Computed values

## trigonal YCu₃As₂ in P3̄m1
r²SCAN results
density of states within about 0.4 eV of the Fermi level: 0.081 states/eV per atom

## orthorhombic Ti₂AgAu in Pmm2, superlattice period 1 + 1
AM05 results
remark: doubtful: the result may owe much to the strain of another method's geometry
largest spin moment on one atom: 0.476 μB

## rhombohedral BaLaNO in R3m
HSE results
lattice constant a: 3.791 Å
lattice constant c: 19.03 Å
density: 6.440 g/cm³
mean distance to the nearest neighbour: 2.601 Å
mean distance from Ba to its 6 nearest neighbours: 2.829 Å

## CsCl-type MnRh
LDA results
magnetic moment: 1.99 μB/atom

## MoSi2-type Au2Al in I4/mmm
r²SCAN results
volume: 16.4 Å³/atom

## Te2Se, sheet, two layers, turned 180°, Te over Se
HSE12s results
remark: doubtful
electron affinity: 5.30 eV

## Pt3PdCoNiSi3Ge3 in Pm, 1 + 1 superlattice
MACE-MPA-0 (machine-learned potential) results
formation energy: -0.37 eV/atom

## orthorhombic Ti₂Fe₄AlGa in Pmma, superlattice period 2 + 2
GGA-PBEsol results
magnetic moment: 0.12 μB/atom